crystal  symmetry  theory  mean atomic volume [A^3/atom]
LiLaNiSn  F-43m, #216  r2SCAN meta-GGA  19.5
Sc4Co3Ga  P4/mmm  r2SCAN meta-GGA  16.4
CaRhIrP2  C2/m, #12  r2SCAN meta-GGA  17.7
CaCuZn11  C2/m, #12  r2SCAN meta-GGA  15.1